When Ga2In4NSb5 (space group P3m1) is calculated with MACE-MPA-0 (machine-learned potential), the formation energy from the elements is 0.0 eV/atom.
When Ge2SiN4 (space group Cc) is calculated with DFT (PBE), the formation energy from the elements is -0.3 eV/atom.
When InAg4 (space group P-6m2) is calculated with PET-OMat-S (machine-learned potential), the formation energy from the elements is 0.0 eV/atom.
We ran DFT (PBEsol) on ReMoW2S8 (space group P3m1) (remark: doubtful: it includes the strain energy of another functional's geometry) and found that its formation energy from the elements is -0.9 eV/atom.
When Ni5PtFe2Mn2 (space group P4mm) is calculated with DFT (PBE), the formation energy from the elements is 0.0 eV/atom.
When SnHf3O8 (space group Fmm2) is calculated with DFT (PBE) (remark: doubtful: it includes the strain energy of another functional's geometry), the formation energy from the elements is -2.9 eV/atom.
When Hf3Zr2N5 (space group R-3m) is calculated with DFT (r2SCAN), the formation energy from the elements is -2.0 eV/atom.
We ran PBE+D3(BJ) on TiSnS4 (space group C2/m) and found that its formation energy from the elements is -0.9 eV/atom.
We ran DFT (PBEsol) on TaNbC2 (space group Ama2) and found that its formation energy from the elements is -0.2 eV/atom.
We ran DFT (PBE) on CuCo (space group C2/m) and found that its formation energy from the elements is 0.1 eV/atom.
When Li4WO4 (space group I4/mmm) is calculated with DFT (r2SCAN) (remark: doubtful: it includes the strain energy of another functional's geometry), the formation energy from the elements is -2.0 eV/atom.
We ran DFT (r2SCAN) on Ni6PtPd (space group Pmm2) (FM) (remark: doubtful: it includes the strain energy of another functional's geometry) and found that its formation energy from the elements is 0.0 eV/atom.
When lanthanum yttrium sulfide (space group P3m1) is calculated with PET-OMAD-S (machine-learned potential), the formation energy from the elements is -2.0 eV/atom.
When orthorhombic lithium gallium sulfide is calculated with DFT (PBE) (remark: doubtful: it includes the strain energy of another functional's geometry), the formation energy from the elements is -1.0 eV/atom.
When Zr4PdPt3Si4 (space group Pm) is calculated with SevenNet-l3i5 (machine-learned potential), the formation energy from the elements is -1.1 eV/atom.
When SnCdSi2O7 (space group C2) is calculated with SevenNet-0 (machine-learned potential), the formation energy from the elements is -2.2 eV/atom.
We ran DFT (r2SCAN) on ordered SnSi1.5Ge0.5N4 (space group Pm) (remark: doubtful) and found that its formation energy from the elements is -0.5 eV/atom.
We ran PET-OMat-S (machine-learned potential) on C15 Ir2Zr and found that its formation energy from the elements is -0.7 eV/atom.
We ran PET-OMat-S (machine-learned potential) on ordered Ru3Ge0.5Sn0.5 (space group R-3m) and found that its formation energy from the elements is 0.2 eV/atom.
We ran DFT (LDA) on CoIn (space group Pm-3m) (remark: doubtful: it includes the strain energy of another functional's geometry) and found that its formation energy from the elements is 0.1 eV/atom.
When GeGaSbS4 (space group I-4m2) is calculated with DFT (PBE), the formation energy from the elements is -0.2 eV/atom.
We ran DFT (PBE) on α-rubidium tetrafluoroaluminate (space group P4/mbm) and found that its formation energy from the elements is -3.3 eV/atom.
When ordered Mg0.25Cd0.25Zn0.5S (space group P3m1) is calculated with PBEsol+D3(BJ) (remark: doubtful: it includes the strain energy of another functional's geometry), the formation energy from the elements is -0.9 eV/atom.
We ran DFT (r2SCAN) on K2NiF4-type C2S (space group I4/mmm) (remark: doubtful: it includes the strain energy of another functional's geometry) and found that its formation energy from the elements is -3.1 eV/atom. Experiment gives Ca2SiO4 (phase not stated) a formation enthalpy of -2328.4 kJ/mol (298 K).